DFT results

When the 24 Zn atoms in low-density a-InGaZnO₄ (ρ = 4.75 g/cm³) (quenched sample no. 6, free of defects) is calculated with r²SCAN (remark: not checked against measurements; a learned potential made the glass), the standard deviation of the initial-state Zn 1s core-level shift across atoms is 0.47 eV, the minimum minus mean Zn 1s binding energy in the initial-state approximation is -0.84 eV and the max. initial-state Zn 1s BE shift (vs. the mean of these Zn atoms) is 1.15 eV.